Simulation summary

formula  symmetry  method  remark  direct optical absorption onset E_onset at 1 μm⁻¹ [eV]  computed absorption threshold measured from the band-gap energy [eV]  direct optical absorption onset E_onset at 10 μm⁻¹ [eV]  direct contribution to the absorption coefficient at 589 nm [per μm]  theoretical maximum power conversion efficiency of a 0.5 μm thick solar cell from direct absorption [%]
BiMgO(AsO4)  P-1  r2SCAN shifted to the HSE06 gap+SOC  -  4.71  0.14  5.03  0.00  0.0
CmPO4  P21/c  r2SCAN shifted to the HSE06 gap  -  7.03  0.05  7.24  0.00  0.0
Co2(CO3)Cl2  P21/m  r2SCAN+U+rVV10 shifted to the HSE06 gap  -  3.37  0.03  4.64  0.00  1.5
LiYCdBr6  P-31c  r2SCAN+rVV10 shifted to the HSE06 gap  -  4.66  0.17  4.87  0.00  0.0
C7H8N2OS  P21/c  r2SCAN+rVV10 shifted to the HSE06 gap  -  4.48  0.04  4.48  0.00  0.0
KSnIO6  P312  r2SCAN shifted to the HSE06 gap  -  5.04  0.81  5.30  0.00  0.0
C6H5N5  Cc  r2SCAN+rVV10 shifted to the HSE06 gap  -  4.21  0.09  4.21  0.00  0.0
FeAsO2Cl  P21/m  r2SCAN+U shifted to the HSE06 gap  -  3.75  0.23  5.12  0.00  0.5
PbPtPuO6  P-31c  r2SCAN shifted to the HSE06 gap  -  2.94  0.06  3.73  0.00  2.9
La5O4(SeO3)2Br3  C2/m  r2SCAN shifted to the HSE06 gap  -  5.18  0.24  5.25  0.00  0.0
CoSO4·H2O  C2/c  r2SCAN+U shifted to the HSE06 gap  -  5.07  0.17  5.71  0.00  0.0
Sm2Hf2O5S2  I4/mmm  r2SCAN shifted to the HSE06 gap  4f levels left out  3.77  0.37  4.95  0.00  0.3